DFT results

LC-ωPBE-D3(BJ)/SMD//B3LYP-D4 run on reaction Si(OH)3-SiH3 + H2O (Si-Si cleavage, aqueous, Si cluster model), 3 additional explicit water molecules, pure water, associative mechanism (remark: this method missed its lab check; the change with temperature is unreliable) finished: log10(k_Eyring/s⁻¹) per bond at 80 °C in pure water = -5.2, log10(k_Eyring/s⁻¹) per bond at 160 °C in pure water = -3.5
PBE0-D3(BJ)/SMD//B3LYP-D4 run on the aqueous cleavage of the Y-O bond of Y(OH)F(H2O)-OY(OH)2(H2O) (a cluster model of Y2O3) by HF, 3 further explicit waters, etchant at 1 mol/L, a path on which the metal first binds the new group (remark: this method missed its lab check; the change with temperature is unreliable; another path, with a much lower barrier, may be taken instead; the metal has fewer neighbors than in many solids, so may react far more easily than its film; the metal may hold too few waters; ωB97M-V's barriers on metals are below measured ones; forms with a further bridge, which can be much lower, were left out) finished: lg(k/s⁻¹) per bond from Eyring theory at 80 °C and c(etchant) = 1 mol/L = 7.3
PBE0-D3(BJ)/SMD//B3LYP-D4 run on the aqueous cleavage of the Al-O bond of Al(OH)F(H2O)-OAl(OH)2(H2O) (a cluster model of Al2O3) by HCl, 3 further explicit waters, etchant at 1 mol/L, its parts already together, a path on which the metal first binds the new group (remark: this method missed its lab check; the change with temperature is unreliable; the metal has fewer neighbors than in many solids, so may react far more easily than its film; the metal may hold too few waters; ωB97M-V's barriers on metals are below measured ones; forms with a further bridge, which can be much lower, were left out) finished: per-bond log10 TST rate (rate in s⁻¹) for 1 M preassociated etchant at T = 80 °C = 2.4
LC-ωPBE-D3(BJ)/SMD//B3LYP-D4 run on aqueous cleavage of the Si-C bond of Si(OH)3-CH2Cl (a cluster model of a low-k film, as made or after a plasma) by HF2⁻, 3 additional explicit H₂O, etchant at 1 mol L⁻¹, associative reaction path (remark: this method missed its lab check; the change with temperature is unreliable) finished: lg(k/s⁻¹) per bond from Eyring theory at 80 °C and c(etchant) = 1 mol/L = -10.7
PBE0-D3(BJ)/SMD//B3LYP-D4 run on aqueous cleavage of the Si-O bond of SiH3-OSiH3 (a cluster model of hydrogen silsesquioxane) by acid hydrolysis with H3O⁺, 3 additional explicit H₂O, etchant at 1 mol L⁻¹, associative reaction path (remark: this method missed its lab check; the change with temperature is unreliable; probably too high, as the hydronium must stay beside the bond) finished: lg(k/s⁻¹) per bond from Eyring theory at 80 °C and c(etchant) = 1 mol/L = 0.9, lg(k/s⁻¹) per bond from Eyring theory at 160 °C and c(etchant) = 1 mol/L = 1.6
r2SCAN-D4/SMD//B3LYP-D4 run on cleavage of the Si–O bond by aqueous OH⁻ in the Si(OH)2F-OSiH3 cluster model of SiO2, 1 further explicit water, etchant at 1 mol/L, associative path (remark: this method missed its lab check; the change with temperature is unreliable; with so few waters the separated reactants lie too high, so the etchant seems too reactive) finished: lg(k/s⁻¹) per bond from Eyring theory at 80 °C and c(etchant) = 1 mol/L = 5.6
PBE0-D3(BJ)/SMD//B3LYP-D4 run on aqueous oxidation of the Ge-Ge bond of GeH2(GeH3)-GeH3 (a cluster model of germanium) by peracetic acid with HF, +3 explicit H2O, [preassociated etchant] = 1 M, one-step oxidation (remark: this method missed its lab check; the change with temperature is unreliable; B3LYP-D4 and ωB97M-V disagree, so the saddle may be misplaced; ωB97M-V's barriers for Ge and SiGe are far above those from measured etch rates) finished: per-bond log10 TST rate (rate in s⁻¹) for 1 M preassociated etchant at T = 80 °C = -7.5
PBE0-D3(BJ)/SMD//B3LYP-D4 run on aqueous-phase Si–N bond breaking by H3PO4 in silicon nitride modeled by the Si(NH2)2F-NHSiH3 cluster, no further explicit waters, etchant at 1 mol/L, associative path (remark: this method missed its lab check; the change with temperature is unreliable; probably overstates the barrier, as another protonated group would leave first; ωB97M-V's Si-N barriers are far below those from measured etch rates) finished: lg(k/s⁻¹) per bond from Eyring theory at 80 °C and c(etchant) = 1 mol/L = 4.9, lg(k/s⁻¹) per bond from Eyring theory at 160 °C and c(etchant) = 1 mol/L = 6.5
r2SCAN-D4/SMD//B3LYP-D4 run on wet-etch reaction in which OH⁻(aq) splits the Si-Cl bond at a residual Cl site of SiO2 represented by the cluster Si(OSiH3)(OH)2-Cl, 3 extra explicit H2O, [etchant] = 1 M, direct route, no adduct (remark: this method missed its lab check; the change with temperature is unreliable) finished: lg(k/s⁻¹) per bond from Eyring theory at 80 °C and c(etchant) = 1 mol/L = 5.4
ωB97M-V/C-PCM//B3LYP-D4 run on the aqueous oxidation of the Si-Ge bond of Si(GeH3)2(OH)-GeH3 (a cluster model of SiGe) by peracetic acid, 3 further explicit waters, etchant at 1 mol/L, multistep oxidation (remark: this method missed its lab check; the change with temperature is unreliable; ωB97M-V's barriers for Ge and SiGe are far above those from measured etch rates) finished: lg(k/s⁻¹) per bond from Eyring theory at 80 °C and c(etchant) = 1 mol/L = -2.7
PBE0-D3(BJ)/SMD//B3LYP-D4 run on Si–O bond cleavage in Si(OSiH3)2F-OSiH3 (a cluster model of SiO2) by H2O2 in aqueous solution with the reagent's O–O bond left intact, 3 additional explicit H₂O, etchant at 1 mol L⁻¹, associative reaction path (remark: this method missed its lab check; the change with temperature is unreliable) finished: lg(k/s⁻¹) per bond from Eyring theory at 80 °C and c(etchant) = 1 mol/L = -1.5
PBE0-D3(BJ)/SMD//B3LYP-D4 run on OH⁻ attack on Si(SiH3)2(OH)-H (a cluster representing silicon) with Si–H cleavage in water, 3 additional explicit H₂O, etchant at 1 mol L⁻¹, associative reaction path (remark: this method missed its lab check; the change with temperature is unreliable) finished: lg(k/s⁻¹) per bond from Eyring theory at 80 °C and c(etchant) = 1 mol/L = 3.8
r2SCAN-D4/SMD//B3LYP-D4 run on cleavage of the Si–Si bond in the Si cluster model Si(OH)3-SiH3 by HF in water, 6 additional explicit H₂O, etchant at 1 mol L⁻¹, associative reaction path (remark: this method missed its lab check; the change with temperature is unreliable) finished: lg(k/s⁻¹) per bond from Eyring theory at 80 °C and c(etchant) = 1 mol/L = 1.1
r2SCAN-D4/SMD//B3LYP-D4 run on wet-etch step in which aqueous HF2⁻ cleaves the Si-Si bond of the Si(OSiH3)(SiH3)2-SiH3 cluster representing the silicon underlying the native oxide, 3 extra explicit H2O, [etchant] = 1 M, direct route, no adduct (remark: this method missed its lab check; the change with temperature is unreliable; B3LYP-D4 and ωB97M-V disagree, so the saddle may be misplaced; a lower path may exist) finished: lg(k/s⁻¹) per bond from Eyring theory at 80 °C and c(etchant) = 1 mol/L = -3.1
PBE0-D3(BJ)/SMD//B3LYP-D4 run on aqueous cleavage of the Si-O bond of Si(CH3)3-OSi(OH)3 (a cluster model of a silylated oxide or low-k film) by HF with H3PO4, extra explicit H2O: 3, etchant: 1 mol/L, preassociated, pathway: direct, no adduct (remark: this method missed its lab check; the change with temperature is unreliable) finished: per-bond log10 TST rate (rate in s⁻¹) for 1 M preassociated etchant at T = 80 °C = -2.8, per-bond log10 TST rate (rate in s⁻¹) for 1 M preassociated etchant at T = 160 °C = -1.8
ωB97M-V/C-PCM//B3LYP-D4 run on splitting of the Ge–H bond in GeH(GeH3)2–H (a cluster mimicking Ge) on reaction with HCl under aqueous conditions, extra explicit H2O: 3, etchant: 1 mol/L, preassociated, pathway: direct, no adduct (remark: this method missed its lab check; the change with temperature is unreliable; ωB97M-V's barriers for Ge and SiGe are far above those from measured etch rates) finished: per-bond log10 TST rate (rate in s⁻¹) for 1 M preassociated etchant at T = 80 °C = -6.4
r2SCAN-D4/SMD//B3LYP-D4 run on the aqueous cleavage of the In-O bond of In(OH)2(H2O)-OIn(OH)2(H2O) (a cluster model of In2O3) by HO2⁻ (keeping its O-O bond), 3 further explicit waters, etchant at 1 mol/L, a path on which the metal first binds the new group (remark: this method missed its lab check; the change with temperature is unreliable; the metal has fewer neighbors than in many solids, so may react far more easily than its film; the metal may hold too few waters; ωB97M-V's barriers on metals are below measured ones; forms with a further bridge, which can be much lower, were left out) finished: lg(k/s⁻¹) per bond from Eyring theory at 80 °C and c(etchant) = 1 mol/L = 6.7
DLPNO-CCSD(T)/CBS//B3LYP-D4 plus ωB97M-V/SMD solvation run on aqueous oxidation of the Si-Sb bond of SiH2(OH)-SbH2 (a cluster model of antimony-doped silicon) by H2O2, multistep oxidation in 1 M etchant with 3 extra explicit solvent waters (remark: this method missed its lab check; the change with temperature is unreliable) finished: lg(k/s⁻¹) per bond from Eyring theory at 80 °C and c(etchant) = 1 mol/L = -1.7
ωB97M-V/C-PCM//B3LYP-D4 run on H3O⁺-assisted cleavage of the Ge–O bond by HF in water for the GeCl3-OGeH3 cluster model of GeO2, associative reaction path, 1 M etchant as a preformed complex, 3 added explicit waters (remark: this method missed its lab check; the change with temperature is unreliable) finished: per-bond log10 TST rate (rate in s⁻¹) for 1 M preassociated etchant at T = 80 °C = 2.3
PBE0-D3(BJ)/SMD//B3LYP-D4 run on aqueous Ge–Si oxidation reaction between H2O2 and the Ge(OH)2F–SiH3 molecular cluster model of SiGe, multistep oxidation in 1 M etchant with 3 extra explicit solvent waters (remark: this method missed its lab check; the change with temperature is unreliable; ωB97M-V's barriers for Ge and SiGe are far above those from measured etch rates) finished: lg(k/s⁻¹) per bond from Eyring theory at 80 °C and c(etchant) = 1 mol/L = 2.0
r2SCAN-D4/SMD//B3LYP-D4 run on OH⁻-mediated Si–N bond breaking in the Si(NH2)F2-N(SiH3)2 cluster model of silicon nitride in water, 3 additional explicit H₂O, etchant at 1 mol L⁻¹, associative reaction path (remark: this method missed its lab check; the change with temperature is unreliable; ωB97M-V's Si-N barriers are far below those from measured etch rates) finished: lg(k/s⁻¹) per bond from Eyring theory at 80 °C and c(etchant) = 1 mol/L = 4.4
ωB97M-V/C-PCM//B3LYP-D4 run on aqueous cleavage of the Si-F bond of Si(OSiH3)3-F (a cluster model of fluorinated SiO2) by water, 3 additional explicit water molecules, pure water, associative mechanism (remark: this method missed its lab check; the change with temperature is unreliable) finished: log10(k_Eyring/s⁻¹) per bond at 80 °C in pure water = -1.4, log10(k_Eyring/s⁻¹) per bond at 160 °C in pure water = -0.6
ωB97M-V/C-PCM//B3LYP-D4 run on Si–N bond cleavage by OH⁻ at Si(OH)2-NH in the Si(OH)2NH(SiH2NH) ring (silicon nitride cluster model) in aqueous solution, 3 additional explicit H₂O, etchant at 1 mol L⁻¹, associative reaction path (remark: this method missed its lab check; the change with temperature is unreliable; ωB97M-V's Si-N barriers are far below those from measured etch rates) finished: lg(k/s⁻¹) per bond from Eyring theory at 80 °C and c(etchant) = 1 mol/L = 5.4
PBE0-D3(BJ)/SMD//B3LYP-D4 run on cleavage of the Ge–Si bond by HF in water for the Ge(GeH3)(SiH3)(OH)-SiH3 cluster model of SiGe, 3 extra explicit H2O, [etchant] = 1 M, direct route, no adduct (remark: this method missed its lab check; the change with temperature is unreliable; ωB97M-V's barriers for Ge and SiGe are far above those from measured etch rates) finished: lg(k/s⁻¹) per bond from Eyring theory at 80 °C and c(etchant) = 1 mol/L = -11.2